Calculated properties

r2SCAN+rVV10 predicts that the etch step (*O)3GeF + HF(g) + H2O(g) → (*O)2GeF2 + *OH + H2O(g) (HF breaking the Ge-O back bond, with H2O as the proton's relay; Ge in place of the reacting Si atom) on α-cristobalite SiO₂ cut along the (101) plane and hydroxylated to 4.9 Q³ Si–OH groups per nm² (1.63 nm² cell) has a ZPVE correction to ΔE_coads of the two molecules in the pre-reaction state of 0.19 eV.

r2SCAN+rVV10 predicts that the etch step (*Si)2(*SiH)SiF + HF(g) + H2O(g) → (*Si)(*SiH)SiF2 + *SiH + H2O(g) (HF breaking the Si-Si back bond, with H2O as the proton's relay) on mono-H-terminated Si(100)-(2×1) (one H bonded to each dimer atom) (1.18 nm² cell) has a zero-point-energy correction to the reactant co-adsorption energy before reaction of 0.17 eV and a zero-point contribution to the reaction energy with reactants and products both at infinite separation of 0.02 eV.